Calculated properties

ZnCoHf [Cmcm]
functional: OFR2
theoretical band gap: 0.00 eV